DFT results

We ran r²SCAN on orthorhombic RuZr₂Y [Immm] and found that its nearest neighbours (Zr–Ru) is 2.71 Å and its nearest neighbours (Y–Ru) is 3.06 Å.